DFT results

Crystal	System	Method	Remark	Result
β-Si3N4(0001) with 6.0 NH2 and 6.0 NH per nm²	band of the antisymmetric Mo-Cl stretch of Cl bonded to Mo (mixed with the skeletal bend at Mo bonded to three Cl and two N; skeletal bend at Si bonded to four N; one mode per cell) at the reacting site after the step N-MoCl4* + NH3 → N-MoCl3(NH2)* + HCl (earlier: MoCl5 binds at N-H and loses Cl as HCl; one surface proton had also moved), 1.5 nm² cell	r2SCAN+rVV10	the product may have lower forms	average bond length for the stretching mode 2.378 angstrom; Cartesian harmonic force constant k coupling the two atoms along their bond 7.9 eV/Å²
a-SiO2 (4.1 OH/nm²)	reaction Ru(tmm)(CO)3 → Ru(tmm)(CO)2* + CO (Ru(tmm)(CO)3 = tricarbonyl(trimethylenemethane)ruthenium), lateral cell area 1.45 nm², under 10 Pa of gas	transition-state theory on rev-vdW-DF2//r2SCAN+rVV10	this method missed its lab check on sticking probabilities; one patch of a glass that a learned potential made; the adsorbed and transition states count from slightly different forms of the surface; the saddle may be that of another motion; the slab has a lower form; with estimated vibrations	log10 of the rate constant from the adsorbed state in s⁻¹ at 250 °C -4.9
MoF3 + F channel of gas-phase MoF4 dissociation	-	ωB97M-V//ωB97X-D3(BJ)	not checked against measurements	bond dissociation energy D_0 4.49 eV
the second intermediate in the aqueous cleavage of the Ge-Si bond of Ge(OH)3-SiH3 (a cluster model of SiGe) by water	3 further explicit waters, in pure water, associative path; at this point: with the bond broken and a new group on the center	B3LYP-D4/C-PCM	-	Ge–Si distance to the leaving group 4.375 angstrom